DFT results

zinc-blende cadmium sulphide in F-43m, No. 216, As incorporated on the S sublattice by DD-RSH-CAM -> dNN(As–Cd) at q = 0 2.58 Å, As off-site displacement, q = 0 0.08 Å, dNN(As–Cd) at q = -1 2.53 Å, As off-site displacement, q = -1 0.01 Å